Simulation summary

clean Cu(111) surface, surface Cu atom (bonded to 9 Cu, and to Ru of the adsorbate; level with the adsorbate-free surface's top heavy atom) beside reacted tricarbonyl(1,3-cyclohexadiene)ruthenium (split into C8H8O2Ru (on Cu) and CO (on Cu)), θ = 1.14 nm⁻² / RPBE ΔSCF on r2SCAN+rVV10 geometries (remark: its lab check passed, but had no case like this; other products may be lower) / core-level Cu 2p3/2 binding energy (from the Fermi level, calibrated to one measured line) 932.64 eV / core-level Cu 2p3/2 binding-energy shift (relative to the substrate's own line) -0.17 eV